## gaseous Pd(OH)(hfac)⁺, doublet, cation of: (hexafluoroacetylacetonato)(hydroxo)palladium
B2GP-PLYP-D3(BJ)//ωB97X-D3(BJ) results
ΔEel(doublet → quartet): 0.53 eV